Simulation summary

Compound & Symmetry & Method & Remark & E$_f$ [eV/atom] \\
\hline
As$_3$B$_4$Bi$_3$Ga$_2$ & No. 156 & WC & doubtful: it includes the strain energy of another functional's geometry & 0.34 \\
AgLaSn & No. 186 & DFT-HSE06 & - & -0.76 \\
As$_4$BeGe$_2$Hg & No. 121 & vdW-DF3-opt2 & doubtful: it includes the strain energy of another functional's geometry & -0.01 \\
BiIn$_2$O$_6$Sb & No. 31 & r2SCAN+D4 & doubtful: it includes the strain energy of another functional's geometry & -1.56 \\
Sc2InAl2N5 & R-3m & DFT-r2SCAN & - & -1.34 \\
I$_6$LaRb$_3$ & No. 12 & optB88-vdW & - & -1.90 \\
AlAu$_2$Zr & No. 225 & PET-OMAD-S (machine-learned potential) & - & -0.58 \\
Nb$_2$S$_3$Se & No. 6 & rVV10 & - & -1.08 \\
Ca$_6$Cd$_3$In$_2$Mg & No. 107 & DFT-PBEsol & - & -0.37 \\
In4P3As & P-43m & PET-OMat-S+D3(BJ) (machine-learned potential) & - & -0.18 \\
In$_5$PSb$_4$ & No. 160 & DFT-PBEsol & - & -0.07 \\
IrTi$_3$ & No. 71 & DFT-r2SCAN & - & -0.62 \\
Ge$_2$HfO$_7$Sn & No. 5 & r2SCAN+D3(BJ)-ATM & - & -2.24 \\
Mg5HgO6 & C2/m & MACE-MPA-0 (machine-learned potential) & - & -2.34 \\
CuInNO & No. 26 & DFT-PBEsol & - & -0.22 \\
NOZr$_3$ & No. 148 & BLYP & doubtful: it includes the strain energy of another functional's geometry & -1.77 \\
InAl3Sb2As2 & Cm & SCAN+rVV10 & - & -0.28 \\
Zn2Sn2AsBi3 & C2 & DFT-PBEsol & - & 0.06 \\
BeCl$_6$GeK$_2$ & No. 146 & DFT-PBEsol & - & -1.50 \\
C$_2$HfN$_2$Ti$_3$ & No. 65 & optB88-vdW & doubtful: it includes the strain energy of another functional's geometry & -1.52 \\
Ni4TiGe3 & Im-3m & PET-OMat-S (machine-learned potential) & - & -0.24 \\
lithium hydroselenide & No. 40 & optPBE-vdW & - & -0.67 \\
BaLi$_2$S$_2$ & No. 139 & BEEF-vdW & - & -1.73 \\
Cu$_3$S$_2$SbTe$_2$ & No. 35 & r2SCAN+SOC & doubtful: it includes the strain energy of another functional's geometry & -0.02 \\